First-principles data

When the (1 1 0) CsCl-type OsAl surface (film thickness 12.7 Å) is calculated with HSEsol (remark: doubtful: it includes the strain energy of another functional's geometry), the specific surface energy is 2.91 J m-2.

When the (11-20) Ti4C2SSe surface (space group P-6m2, #187) (film thickness 8.0 Å) is calculated with r2SCAN+D3(BJ)-ATM, the specific surface energy is 2.44 J m-2.

When the (0 1 0) MgCdSSe surface (space group Cm, #8) (film thickness 10.4 Å) is calculated with hybrid DFT (HSE06), the specific surface energy is 0.40 J m-2.

When the (11-20) Hf2CSe MAX phase surface (film thickness 8.5 Å) is calculated with DFT (r2SCAN), the specific surface energy is 2.23 J m-2.